[mBEEF] BaSrCa4P4 in C2/m, No. 12: formation enthalpy = -1.31 eV atom⁻¹
[r2SCAN+rVV10] LaRuBiO6 in P312: formation enthalpy = -1.90 eV atom⁻¹
[SG4] In5Ga2Sb7 in I-4m2, No. 119 (remark: doubtful: it includes the strain energy of another functional's geometry): formation enthalpy = -0.02 eV atom⁻¹
[HSE06] CsRb3Au2HCl in Pm, No. 6: formation enthalpy = -0.65 eV atom⁻¹
[HSE06] Zr4AgCu in P4/mmm, No. 123: formation enthalpy = -0.12 eV atom⁻¹
[PET-MAD-S 1.6 (machine-learned potential)] W2P3 in P-6m2, No. 187: formation enthalpy = -0.40 eV atom⁻¹
[r²SCAN] Hg4SSeTe2 in Amm2, No. 38: formation enthalpy = -0.19 eV atom⁻¹
[MACE-MPA-0 (machine-learned potential)] Cs3Au2Cl2Br3 in I4/mmm, No. 139: formation enthalpy = -1.16 eV atom⁻¹